{"formula": "O8TiZr3", "sg": "No. 121", "case": "chlorine dopant on an oxygen site, Wyckoff position 8i (0.22, 0.22, 0.41)", "xc": "HSE06", "E(1+/0) - E_VBM [eV]": 4.13, "E_CBM - E(1+/0) [eV]": 1.00}
{"formula": "In2PdSr(010) slab", "sg": "No. 63", "case": "outermost layer Sr, subsurface 2 In", "xc": "r2SCAN", "work function [eV]": 2.62}
{"formula": "Al3GaP4(110) slab", "sg": "No. 215", "case": "outermost layer GaAlP2, subsurface Al2P2, from the bulk band edges", "xc": "r2SCAN", "EA [eV]": 3.97}
{"formula": "Al2SiTe", "sg": "No. 122", "case": "fluorine dopant on a tellurium site", "xc": "r2SCAN+rVV10 with HSE06 band edges", "remark": "further charges may be stable", "zero-phonon line (ZPL) for hole capture at q = -1 [eV]": 0.94, "lattice relaxation energy for hole capture by the -1 charge state [eV]": 0.62, "average phonon energy for hole capture in charge state -1 [meV]": 13, "lower bound on the Huang–Rhys factor S for hole capture in charge state -1": 48.6, "classical hole capture barrier from the configuration coordinate diagram (initial charge -1) [eV]": 0.04}
{"formula": "BaTe4Y2", "sg": "No. 62", "case": "barium antisite on the yttrium site, on the 4c site with fractional coordinates (0.06, 0.25, 0.39)", "xc": "r2SCAN+rVV10 with HSE06 band edges", "E(0/1-) - E_VBM [eV]": 0.03, "E_CBM - E(0/1-) [eV]": 1.38}
{"formula": "α-N4Si3", "case": "silicon vacancy defect, Wyckoff 6c, x = 0.08, y = 0.51, z = 0, in the chemical potential limit that most favors the defect", "xc": "r2SCAN with HSE06 band edges", "remark": "further charges may be stable", "ΔEf(q = -2) with the Fermi energy at the VBM [eV]": 12.86, "ΔEf(q = -3) with the Fermi energy at the VBM [eV]": 16.42, "ΔEf(q = -4) with the Fermi energy at the VBM [eV]": 20.49}
{"formula": "guanajuatite (Bi2Se3)", "case": "tin dopant on a bismuth site, on the 4c site with fractional coordinates (0.01, 0.25, 0.17)", "xc": "r2SCAN+rVV10 with HSE06 band edges", "remark": "further charges may be stable", "photoluminescence linewidth at 300 K for recombination of a conduction-band electron with the defect in charge state 0 [eV]": 0.27}
{"formula": "MnSc3S6", "sg": "R3", "case": "S migration by the vacancy mechanism, path: the easiest that leads in all three directions", "xc": "r2SCAN on a learned potential's paths", "migration barrier Em for 3D percolation [eV]": 0.98}
{"formula": "AgO4PZn", "sg": "No. 4", "case": "small electron polaron", "xc": "r2SCAN", "remark": "no self-trapped carrier was found", "energy gain of the trapped state over the delocalized state [eV]": 0.00}
{"formula": "C26H26Cu2N8O8", "sg": "No. 2", "xc": "r2SCAN+rVV10", "exfoliation energy (E_exf) [meV/Å^2]": 14.2, "exfoliation energy per atom [meV/atom]": 23, "E_exf (unrelaxed layer) [meV/Å^2]": 19.6, "monolayer ionization energy [eV]": 4.86}
{"formula": "monoclinic HfO2", "case": "calcium dopant on a hafnium site paired with a tin dopant on a hafnium site", "xc": "r2SCAN", "remark": "some electrons of Ca_Hf–Sn_Hf(-4) may be the host's own", "metastable E(3-/4-) - E_VBM [eV]": 3.92}
{"formula": "BiTa3O9", "sg": "P21/m", "case": "(10-2) surface, ending in 2 O over 2 O and O", "xc": "r2SCAN", "displacement of surface oxygen atoms away from the middle of the slab [Å]": -0.10}